First-principles data

Task: estimate the ωB97M-V//ωB97X-D3(BJ) result for the gas-phase dissociative electron attachment e⁻ + InMe(dmae) → In(dmae) + CH3⁻ (dmae: 2-dimethylaminoethoxo) (remark: not checked against measurements).
Answer: 0 K thermochemical limit for the reaction 0.75 eV

Q: What does r²SCAN-D4//ωB97X-D3(BJ) give for O⁻ production by DEA to gas-phase MoOCl4 with MoCl4 as the neutral fragment (remark: not checked against measurements)?
A: The 0 K thermochemical limit for the reaction is 3.49 eV.

Q: What does PBE0-D3(BJ)//ωB97X-D3(BJ) give for the gas-phase dissociative ionization e⁻ + GeHMeCl → GeMeCl⁺ + H + 2 e⁻ (remark: not checked against measurements)?
A: The 0 K thermochemical limit for the reaction is 10.52 eV.

Task: estimate the PBE0-D3(BJ)//ωB97X-D3(BJ) result for the gas-phase ion-pair formation e⁻ + Ge(OH)(hfac) → Ge(hfac)⁺ + OH⁻ + e⁻ (hfac: hexafluoroacetylacetonato) (remark: not checked against measurements).
Answer: 0 K thermochemical limit for the reaction 9.22 eV

Q: What does CCSD(T)//ωB97X-D3(BJ) give for Cl⁻ production by DEA to gas-phase TiClBr3 with TiBr3 as the neutral fragment (remark: not checked against measurements; some of this molecule's thresholds have a large triples correction)?
A: The 0 K thermochemical limit for the reaction is 0.49 eV.

Task: estimate the PBE0-D3(BJ)//ωB97X-D3(BJ) result for the gas-phase dissociative ionization e⁻ + CI2 → CI + I⁺ + 2 e⁻.
Answer: 0 K thermochemical limit for the reaction 12.52 eV

Task: estimate the ωB97M-V//ωB97X-D3(BJ) result for the gas-phase dissociative ionization e⁻ + TaCl(OMe) → TaCl⁺ + OCH3 + 2 e⁻ (remark: not checked against measurements; a ground state's spin is unsure; spin-contaminated).
Answer: 0 K thermochemical limit for the reaction 12.97 eV

Task: estimate the PBE0-D3(BJ)//ωB97X-D3(BJ) result for the gas-phase reaction e + SiCl2(PH3) → PH3⁺ + SiCl2 + 2e (remark: not checked against measurements).
Answer: 0 K thermochemical limit for the reaction 10.19 eV

Task: estimate the PBE0-D3(BJ)//ωB97X-D3(BJ) result for Cl⁻ production by DEA to gas-phase SiCl2(NH3) with SiCl(NH3) as the neutral fragment (remark: not checked against measurements).
Answer: 0 K thermochemical limit for the reaction 0.87 eV

Q: What does r²SCAN-D4//ωB97X-D3(BJ) give for the ionizing collision of an electron with a free CBr2I2 molecule producing CBrI2 + Br⁺ + 2e?
A: The 0 K thermochemical limit for the reaction is 13.84 eV.

Q: What does r²SCAN-D4//ωB97X-D3(BJ) give for electron attachment to an isolated B(NCO)3 molecule with dissociation into neutral B(NCO)2 and the NCO⁻ anion (remark: not checked against measurements)?
A: The 0 K thermochemical limit for the reaction is 2.03 eV.

Task: estimate the B2GP-PLYP-D3(BJ)//ωB97X-D3(BJ) result for the gas-phase dissociative electron attachment e⁻ + In(iPr)2 → In(iPr)⁻ + iPr (remark: not checked against measurements).
Answer: 0 K thermochemical limit for the reaction 0.49 eV